{"formula": "Ba2As2O7", "sg": "C2/m", "xc": "HSE06 hybrid DFT", "formation energy from the elements [eV atom⁻¹]": -2.14}
{"formula": "SrCa3Hf4Sb8", "sg": "R-3m", "xc": "HSE06 hybrid DFT", "calculated energy band gap [eV]": 0.00}